{"compound": "Ir2RhV3", "space_group": "P4/mmm, tetragonal", "method": "DFT (r2SCAN)", "enthalpy of formation [eV per atom]": -0.51}
{"compound": "CaP2S6", "space_group": "C2/c, monoclinic", "method": "DFT (r2SCAN)", "enthalpy of formation [eV per atom]": -0.69}
{"compound": "ScNH3Cl3", "space_group": "P-1, triclinic", "method": "r2SCAN+rVV10", "enthalpy of formation [eV per atom]": -1.52}
{"compound": "AlNi4Fe3", "space_group": "I4/mmm, tetragonal", "method": "DFT (r2SCAN)", "enthalpy of formation [eV per atom]": -0.21}